DFT results

1. TaNb5 [P2/m]: PET-MAD-S 1.6 (machine-learned potential) mean atomic volume 18 Å³/atom